First-principles data

Calculations on vacancy-compensated antipolar Pbca-Hf0.5Zr0.5O2 (6.25 cation% Al, 6.25 cation% Sc, 3.12% of O sites vacant) (relaxed lattice parameters and positions (zero stress), one Hf14Zr14Al2Sc2O62 SQS, no configurational averaging) with r²SCAN+rVV10 (remark: not checked against measurements; a more distorted form of the stress-free polar phase is lower) yield a relative energy (polar Pca2_1 phase = 0) of -14.3 meV per formula unit.